Calculated properties

At the RPBE//r2SCAN+rVV10 level, the reaction OH(surface) + HCl(g) → Cl(surface) + H2O(g) on hydroxylated monoclinic HfO₂ (1̄11) slab, 2.3 terminal OH and 2.3 bridging OH per nm², 3.1 OH per nm² replaced by Cl (1.31 nm² slab cell) (remark: not checked against measurements) shows a mean reaction energy between zero coverage and this coverage of -0.26 eV and an incremental reaction energy, averaged from 1.5 per nm² up to this coverage of -0.18 eV. According to r2SCAN, an O atom (bonded to 1 In, 1 Ga and 1 Zn; to 1 Ga and 2 Zn without the defect; 3.86 Å from the defect) at interstitial H (charge +1; as a hydroxyl; nearest metals Ga at 2.4 Å, In at 2.6 Å, Zn at 2.7 Å, Zn at 2.7 Å and Ga at 2.9 Å) in amorphous InGaZnO4 (cooled at 3 K/ps) (remark: such values missed their lab check; a learned potential made the glass) has a C_Q (e²qQ/h) of ¹⁷O of 5.40 MHz and a quadrupole asymmetry parameter η of 0.28.